## F-covered AlN(0001) (3 F per 4 topmost Al), Cl atom (bonded to Al, and to Al of the surface; Cl-Al 2.39 Å, Cl-surface Al 2.24 Å) of intact adsorbed AlCl3, coverage 1.00 per nm²
r2SCAN+rVV10 results
remark: the slab has an unscreened polarization field; partly dissociated, with a bond stretched by over 18%; at best metastable, as a reacted form is lower; a bond of the surface opens
height above the adsorbate-free surface's top heavy atom: 0.5 Å

## alpha-Al2O3 (R-3c), F on O's site next to F on O's site, charge -1, spin 1/2, about C1 symmetry, nucleus: Al with 5 O at 1.89 to 2.07 Å, 2.61 Å from the atom with the most spin
DD-PBE0 on HSE06 geometries results
remark: this charge is never the stable one
quadrupole coupling eQVzz/h of ²⁷Al: -8.61 MHz
net spin on the atom (in its Voronoi cell): 0.189 electrons

## one F atom replacing one O atom in amorphous In-Zn oxide (In:Zn atomic ratio 5:1), at an O site originally bonded to In at 2.06 Å, In at 2.13 Å, In at 2.24 Å
HSE06 results
remark: a learned potential made the glass; not checked against measurements; one site in one model
Fermi level, counted upwards from the conduction band minimum, at which the ion takes two electrons and parts into a neutral O vacancy and a distant ion (charge +1): 0.88 eV

## beta-silicon nitride (P6_3/m), complex formed by a N-site vacancy and an Al-for-Si substitution, on the N site with 3 Si neighbours at a mean 1.73 Å, net spin 0 μB at charge +2 and 1 μB at charge +1
r2SCAN results
remark: one charge is never the lowest (negative U); this method missed its lab check
transition level above valence band (+2/+1): 0.67 eV
transition level below conduction band (+2/+1): 4.32 eV

## a-HfO2 functionalized with OH at 6.7 groups/nm², N atom (bonded to 2 C and Al; accepting an H bond from O) of intact adsorbed Al(NMe2)3, coverage 0.84 per nm²
r2SCAN ΔSCF on r2SCAN+rVV10 geometries results
remark: its lab check passed, but had no case like this; one small patch, and a learned potential made the glass; at best metastable, as a reacted form is lower
core-level N 1s binding energy (from the vacuum level of the adsorbate-free surface, calibrated to one measured line): 402.85 eV

## step in which adsorbed CHCCHCHCHCC and adsorbed O react to give adsorbed CCCHCHCHCC and adsorbed OH on Rh(100)
optB88-vdW//rev-vdW-DF2 results
remark: not checked against measurements
reaction energy (each species adsorbed separately): 0.27 eV

## Pd2Si (P-62m), dissolved Bi, rich limits set by the pure elements or spontaneous vacancies, ignoring other compounds
RPBE on r2SCAN geometries results
remark: the same calculation in r2SCAN missed its lab check; this route is in doubt
equilibrium activation energy of diffusion by Pd vacancies, from its most stable site (Pd-rich): 4.68 eV
equilibrium activation energy of diffusion by Pd vacancies, from its most stable site (Si-rich): 1.19 eV

## wurtzite GaN (P63mc), B on Ga's site next to P on N's site, charge +1, spin 1/2, about Cs symmetry, nucleus: P with 1 B at 2.15 Å and 3 Ga at 2.25 to 2.26 Å, part of the defect and with the most spin
PBEsol on HSE06 geometries results
remark: this charge is never the stable one; the isotropic part lacks core polarization; in a test radical the isotropic part was over 25% off the all-electron value
isotropic ³¹P hyperfine coupling a: 163 MHz
axial ³¹P hyperfine coupling b (A∥ = a + 2b): 111 MHz